Crystal; Symmetry; Theory; Nearest-neighbour H–F distance [Å]; Nearest-neighbour P–F distance [Å]; Nearest-neighbour Cd–F distance [Å]
Cd2(HF2)(PF6)F2; P-1; r2SCAN meta-GGA; 1.13; 1.60; 2.25